{"compound": "film of rhombohedral Ga₂O₃ (011̄2) on monoclinic BiVO₄ (010)", "method": "r2SCAN+rVV10 with HSE06 band edges", "valence band lineup (Ga₂O₃ measured from BiVO₄) [eV]": -0.886, "conduction band lineup (Ga₂O₃ measured from BiVO₄) [eV]": 0.609}
{"compound": "P63/mmc Zr(10-11) on F-43m InAs(110), fit 2", "method": "r2SCAN+rVV10", "minimum atom–atom distance between film and substrate [Å]": 2.61, "interface dipole potential [eV]": -0.516}
{"compound": "Y₃ZrN₄ (010) surface", "space_group": "Cmmm, No. 65", "method": "DFT-r2SCAN", "γ_surf [J m⁻²]": 1.25}
{"compound": "tetragonal CrO₂ (100)/TiO₂ (100) (P4₂/mnm) contact", "method": "r2SCAN+rVV10 with HSE06 band edges", "remark": "this method failed a lab check: a barrier's change between two metals on one substrate", "ΦBn [eV]": 2.26, "ΦBp [eV]": 1.11}